compound, case, functional, remark, result
melt-quenched amorphous InGaZnO4 (quench rate 3 K/ps), "O atom (bonded to 1 In, 2 Ga and 1 Zn; 2.90 Å from the defect) at an O vacancy (charge +2; the missing O was bonded to 1 In, 1 Ga and 1 Zn; nearest metals Zn at 2.3 Å, Zn at 2.8 Å, Ga at 3.0 Å, Ga at 3.0 Å and In at 3.2 Å)", r²SCAN, "such values missed their lab check; a learned potential made the glass; the sign means little, as η is near 1", ¹⁷O NMR quadrupolar coupling parameter C_Q -2.73 MHz; electric field gradient asymmetry parameter 0.90
amorphous oxide with a metal composition of In:Ga:Zn = 2:1:1, "O atom (neighbours Zn at 2.05 Å (which has 4 O), Ga at 2.08 Å (4 O), In at 2.16 Å (6 O), In at 2.19 Å (6 O); 3.81 Å from the defect) at interstitial H (charge -1; as H on metal; nearest metals Ga at 1.8 Å, In at 2.1 Å, Zn at 2.6 Å, Zn at 2.7 Å and In at 3.0 Å)", LAK on r²SCAN geometries, such values missed their lab check; a learned potential made the glass; usually not the lowest form at this charge, ¹⁷O NMR quadrupolar coupling parameter C_Q 1.31 MHz; electric field gradient asymmetry parameter 0.26
amorphous indium-gallium oxide (1:2 In:Ga), "O atom (bonded to 2 In and 1 Ga; 3.62 Å from the defect) at interstitial H (charge -1; as a hydroxyl; nearest metals In at 2.6 Å, In at 2.8 Å, Ga at 2.9 Å, Ga at 3.0 Å and Ga at 3.4 Å)", r²SCAN, "such values missed their lab check; a learned potential made the glass; metals trap two of the electrons, and in HSE06 such forms are almost never as stable as charge +1", ¹⁷O NMR quadrupolar coupling parameter C_Q 4.98 MHz; electric field gradient asymmetry parameter 0.16
amorphous In-Ga-Zn oxide (In:Ga:Zn = 4:1:1), "O atom (bonded to 3 In; 3.18 Å from the defect) at an O vacancy (charge +2; the missing O was bonded to 3 In and 1 Zn; nearest metals Zn at 2.1 Å, In at 2.4 Å, In at 2.7 Å, In at 2.8 Å and Ga at 3.2 Å)", LAK on r²SCAN geometries, such values missed their lab check; a learned potential made the glass; includes a lasting rearrangement of the glass, ¹⁷O NMR quadrupolar coupling parameter C_Q 5.55 MHz
amorphous indium-zinc oxide (1:1 In:Zn), "O atom (bonded to 3 In at 2.05 to 2.12 Å), non-defective cell, melt-quench realization 4", r²SCAN, such values missed their lab check; a learned potential made the glass, ¹⁷O NMR quadrupolar coupling parameter C_Q 5.42 MHz; electric field gradient asymmetry parameter 0.49
amorphous oxide with a metal composition of In:Ga:Zn = 4:2:3, "O atom (bonded to 3 In and 1 Zn at 2.04 to 2.34 Å), non-defective cell, melt-quench realization 4", LAK on r²SCAN geometries, such values missed their lab check; a learned potential made the glass, ¹⁷O NMR quadrupolar coupling parameter C_Q -0.72 MHz
amorphous indium-gallium oxide (1:1 In:Ga), "O atom (bonded to 1 In and 2 Ga; 2.51 Å from the defect) at an O vacancy (charge +2; the missing O was bonded to 3 In; nearest metals In at 1.9 Å, In at 2.3 Å, In at 2.4 Å, In at 3.1 Å and Ga at 3.2 Å)", r²SCAN, such values missed their lab check; a learned potential made the glass, ¹⁷O NMR quadrupolar coupling parameter C_Q 4.00 MHz; electric field gradient asymmetry parameter 0.15
amorphous indium-gallium oxide (2:1 In:Ga), "O atom (bonded to 2 In and 1 Ga; to 2 In and 2 Ga without the defect; 2.58 Å from the defect) at an O vacancy (charge +2; the missing O was bonded to 2 In and 2 Ga; nearest metals Ga at 2.2 Å, In at 2.6 Å, In at 2.7 Å, Ga at 2.7 Å and Ga at 3.4 Å)", LAK on r²SCAN geometries, "such values missed their lab check; a learned potential made the glass; the sign means little, as η is near 1", ¹⁷O NMR quadrupolar coupling parameter C_Q 3.93 MHz
amorphous oxide with a metal composition of In:Ga:Zn = 2:2:1, "O atom (bonded to 3 Ga at 1.82 to 1.91 Å), non-defective cell, melt-quench realization 5", LAK on r²SCAN geometries, "such values missed their lab check; a learned potential made the glass; the sign means little, as η is near 1", ¹⁷O NMR quadrupolar coupling parameter C_Q -2.40 MHz
amorphous oxide with a metal composition of In:Ga:Zn = 1:1:2, "O atom (bonded to 2 Ga and 1 Zn; 2.78 Å from the defect) at interstitial H (charge +1; as a hydroxyl; nearest metals Ga at 2.4 Å, Zn at 2.5 Å, Ga at 3.2 Å, In at 3.3 Å and In at 3.6 Å)", HSE06 on r²SCAN geometries, such values missed their lab check; a learned potential made the glass, ¹⁷O NMR quadrupolar coupling parameter C_Q -4.78 MHz
amorphous In-Ga-Zn oxide (In:Ga:Zn = 5:1:3), "O atom (bonded to 1 In, 1 Ga and 1 Zn; 2.91 Å from the defect) at interstitial H (charge -1; as H on metal; nearest metals Zn at 1.7 Å, Ga at 1.7 Å, Zn at 2.8 Å, Zn at 2.9 Å and Ga at 3.1 Å)", HSE06 on r²SCAN geometries, such values missed their lab check; a learned potential made the glass; usually not the lowest form at this charge; includes a lasting rearrangement of the glass, ¹⁷O NMR quadrupolar coupling parameter C_Q 5.68 MHz
amorphous In-Ga-Zn oxide (In:Ga:Zn = 3:1:1), "O atom (bonded to 2 In and 1 Ga; 3.55 Å from the defect) at an O vacancy (charge +2; the missing O was bonded to 2 In and 1 Zn; nearest metals In at 2.6 Å, In at 2.6 Å, Zn at 2.9 Å, Ga at 3.1 Å and In at 3.5 Å)", LAK on r²SCAN geometries, such values missed their lab check; a learned potential made the glass; includes a lasting rearrangement of the glass, ¹⁷O NMR quadrupolar coupling parameter C_Q 5.00 MHz
amorphous Ga-Zn oxide (Ga:Zn = 1:1), "O atom (bonded to 2 Ga and 1 Zn; to 2 Ga and 2 Zn without the defect; 2.39 Å from the defect) at interstitial H (charge -1; as a hydroxyl; nearest metals Ga at 2.4 Å, Zn at 2.4 Å, Zn at 2.7 Å, Zn at 3.1 Å and Zn at 3.2 Å)", HSE06 on r²SCAN geometries, "such values missed their lab check; a learned potential made the glass; metals trap two of the electrons, and in HSE06 such forms are almost never as stable as charge +1; includes a lasting rearrangement of the glass", ¹⁷O NMR quadrupolar coupling parameter C_Q -4.15 MHz
amorphous indium-zinc oxide (5:1 In:Zn), "O atom (bonded to 3 In and 1 Zn; 2.72 Å from the defect) at an O vacancy holding two H (charge +2; as one H on metal and a hydroxyl; the missing O was bonded to 4 In and 1 Zn; nearest metals Zn at 2.0 Å, In at 2.3 Å, In at 2.6 Å, In at 2.7 Å and In at 2.8 Å)", HSE06 on r²SCAN geometries, such values missed their lab check; a learned potential made the glass, ¹⁷O NMR quadrupolar coupling parameter C_Q 1.27 MHz
amorphous oxide with a metal composition of In:Ga:Zn = 1:1:4, "O atom (bonded to 1 In, 1 Ga and 2 Zn; 3.00 Å from the defect) at an O vacancy holding one H (charge +1; as H on metal; the missing O was bonded to 1 In and 3 Zn; nearest metals Zn at 1.7 Å, Zn at 1.9 Å, In at 2.2 Å, Zn at 2.5 Å and Ga at 3.6 Å)", LAK on r²SCAN geometries, such values missed their lab check; a learned potential made the glass, ¹⁷O NMR quadrupolar coupling parameter C_Q 2.56 MHz